PBEsol run on Ni3Sn2Sb(100) (space group Cmcm), 11.8-Å-thick slab finished: computed E_gap = 0.0 eV
PBEsol+D3(BJ) run on BaAu2GeTe4(010) (space group I222), 7.9-Å-thick slab finished: electron affinity χ = 4.2 eV
r2SCAN run on HfIr3B4 (space group P63/m), neutral hafnium-on-iridium antisite, 32-atom host supercell, chemical potentials taken from the elemental phases finished: formation energy = 0.4 eV
r²SCAN+rVV10 run on YTeBr (space group Pmmn) finished: computed largest Eg near the Fermi energy = 1.589 eV, computed HOMO-LUMO gap = 1.589 eV